Task: estimate the r2SCAN with spin–orbit coupling result for electron carriers in Ba3Lu4O9 (R3, No. 146).
Answer: Seebeck coefficient at 900 K (doping 1e+18 per cm³) -703 μV/K, Seebeck coefficient at 900 K (doping 1e+19 per cm³) -505 μV/K, Seebeck coefficient at 900 K (doping 1e+20 per cm³) -314 μV/K and Seebeck coefficient at 900 K (doping 1e+21 per cm³) -146 μV/K

Task: estimate the r2SCAN+rVV10 result for MgHg3Te4 (P-43m, No. 215).
Answer: rms displacement along one axis at 298 K (Mg) 0.156 Å, rms displacement along one axis at 298 K (Hg) 0.206 Å and rms displacement along one axis at 298 K (Te) 0.152 Å

Task: estimate the r²SCAN result for K3Cr11S18 (C2/m, No. 12) (temp. 600 K).
Answer: lattice thermal conductivity (a) 1.5 W/(m K), lattice thermal conductivity (b) 4.0 W/(m K) and lattice thermal conductivity (c) 1.2 W/(m K)

Task: estimate the r²SCAN result for La4O4S3 (Amm2).
Answer: volume 20.1 Å³/atom